Calculated properties

AM05 gives CoNi2Ga (space group P4/mmm) a total magnetic moment per atom of 0.46 μB per atom.
PBEsol predicts that Ru3Ni2Co2 (space group R-3m) has a total magnetic moment per atom of 0.62 μB per atom.
TASK predicts that Cl2NiO2Sr2 (space group I4/mmm) (spin-polarized, FM) has a total magnetic moment per atom of 0.17 μB per atom.
PBEsol predicts that NaAc2FeO6 (space group Fm-3m) (remark: not the ground state) has a total magnetic moment per atom of 0.30 μB per atom.
r2SCAN gives Co2Pt7 (space group P-31m) (on the lattice of Rh2Pt7) a total magnetic moment per atom of 0.79 μB per atom.
HISS gives Au3Ca2Co (space group C2/m) a total magnetic moment per atom of 0.00 μB per atom.
HSE06 predicts that W2MoCrN4 (space group P-6) (remark: doubtful) has a total magnetic moment per atom of 0.28 μB per atom.
rVV10 gives Mo2NbVSe8 (space group Pmm2) a total magnetic moment per atom of 0.05 μB per atom.
r²SCAN+rVV10 predicts that VPt2SSe5 (space group P3m1) (spins alternating (10-10) planes) has a total magnetic moment per atom of 0.00 μB per atom.
PBEsol predicts that Cd2Fe3Ge (space group R-3m) has a total magnetic moment per atom of 1.02 μB per atom.
r2SCAN gives Ge2Rh2U (space group I4/mmm) a total magnetic moment per atom of 0.04 μB per atom.
HSE06 predicts that FeInIr2 (space group Fm-3m) has a total magnetic moment per atom of 1.24 μB per atom.
r2SCAN predicts that Hf5Co4Ge (space group P4/mmm) (remark: doubtful) has a total magnetic moment per atom of 0.39 μB per atom.
WC gives CoO2S2Sr2Zn (space group P3m1) a total magnetic moment per atom of 0.38 μB per atom.
r2SCAN predicts that Mo3Ni2O8 (space group P6_3mc) (+2% [0001] uniaxial strain, lateral dimensions fixed) (remark: doubtful: a label or description may not fit the structure that was computed) has a total magnetic moment per atom of 0.31 μB per atom.
PBEsol gives CoF3Tl (space group P4/mmm) (remark: doubtful: it relaxed to a cell whose proportions differ from the given one's by over 8%) a total magnetic moment per atom of 0.00 μB per atom.
r2SCAN gives Al2C2FeV3 (space group P3m1) ((0001) in-plane biaxial strain of +1%) a total magnetic moment per atom of 0.23 μB per atom.
r2SCAN predicts that MnPSrZn (space group P4/nmm) has a total magnetic moment per atom of 0.51 μB per atom.
GAM predicts that AlNdSi2 (space group P-3m1) ((0001) plane strained biaxially by +2.4%, remaining dimensions unchanged) has a total magnetic moment per atom of 0.95 μB per atom.
rVV10 predicts that Pt2Re2Se5Te3 (space group P3m1) has a total magnetic moment per atom of 0.20 μB per atom.
r²SCAN-L gives FeCo2PtN (space group P4/mmm) (+1% biaxial strain in the (001) plane) a total magnetic moment per atom of 1.25 μB per atom.
HSE06 predicts that F6GaKNi (space group P312) (↑↑↓ spin order) has a total magnetic moment per atom of 0.07 μB per atom.
LDA (VWN) predicts that Cr2Si2Y (space group I4/mmm) has a total magnetic moment per atom of 0.00 μB per atom.
optB86b-vdW+SOC gives CaFeSb2 (space group P4/nmm) a total magnetic moment per atom of 0.00 μB per atom.
PBEsol gives CrMo2NPt (space group P4/mmm) a total magnetic moment per atom of 0.09 μB per atom.
r2SCAN predicts that Co4GePtSi4V2 (space group I4mm) (at a pressure of 2.5 GPa) has a total magnetic moment per atom of 0.26 μB per atom.
r2SCAN predicts that Co2Ga3Pt (space group P4/mmm) (in the Ru2PtGa3 lattice) has a total magnetic moment per atom of 0.31 μB per atom.
OFR2 gives FeNi2O6Ta (space group R3) a total magnetic moment per atom of 0.50 μB per atom.
HSEsol predicts that CdCr2VO6 (space group R3) (+3% uniaxial strain along [11-20]) has a total magnetic moment per atom of 0.70 μB per atom.
BEEF-vdW predicts that CoGa2O6 (space group Pnnm) (magnetic moments reversed on every other (001) plane) has a total magnetic moment per atom of 0.00 μB per atom.
r²SCAN+rVV10 predicts that NbCu2CoAl2 (space group Pmma) (on the lattice of NbRu2CoAl2) has a total magnetic moment per atom of 0.11 μB per atom.
HSE06 predicts that Cu5NiRh4 (space group P3m1) (remark: doubtful) has a total magnetic moment per atom of 0.21 μB per atom.